Calculated properties

We ran DD-PBE0 on HSE06 geometries on Sn on Hf's site next to interstitial H in monoclinic HfO2 [P21/c] (charge 0, spin 1/2, about C1 symmetry, nucleus: Hf with 7 O at 2.06 to 2.23 Å, 3.95 Å from the atom with the most spin) (remark: this charge is never the stable one; the isotropic part lacks core polarization) and found that its isotropic hyperfine coupling constant of ¹⁷⁷Hf is 7.31 MHz and its axial part (A∥ − A_iso)/2 of the ¹⁷⁷Hf hyperfine tensor is 0.79 MHz.